DFT results

GGA-PBEsol predicts that a 4-atom copper cluster adsorbed on θ-TaN(0001) whose next N sites are all filled by NH (putative global minimum, unreacted with the surface) (remark: the same calculation in r2SCAN+rVV10 missed its lab check; rests on an intact structure that is metastable against reacting with the surface; an idealized termination) has a dissociation energy into adsorbed 2-atom and 2-atom clusters of 1.22 eV.